Calculated properties

According to PBEsol, Sc4As3Te in R-3m has a theoretical band gap of 0.00 eV.
At the r2SCAN level, orthorhombic ordered Na0.5Li1.5BeF4 in Pmma shows an energy above the convex hull of competing phases of 29 meV per atom.
According to HSE06, triclinic La4Bi2O9 (lanthanum bismuth oxide) in P1 has a theoretical band gap of 3.65 eV.
According to r2SCAN, orthorhombic FeCoSi4 (iron cobalt silicide) in Cmce has a formation energy of -0.28 eV/atom.
According to r2SCAN, MgVO3 in R3c has a maximum local magnetic moment of 0.77 Bohr magnetons, a magnetization of 0.24 T and an energy advantage of parallel spin alignment over the best alternative arrangement of 23 meV per magnetic atom.
At the r2SCAN level, rhombohedral CaSn3S4 (calcium tin sulfide) in R-3m shows a theoretical minimum vertical gap between the valence and conduction bands of 0.36 eV.
According to Meep, on r2SCAN with the gap of HSE06, monoclinic Tl2Ta3NbO11 (thallium tantalum niobium oxide) in C2/c has a flat-lens zone efficiency at λ = 532 nm of 63 %.
According to r2SCAN+D4, hexagonal ordered Ga0.5Al0.5Te0.5Se0.5 in P63mc has a magnetic moment of 0.00 Bohr magnetons per atom.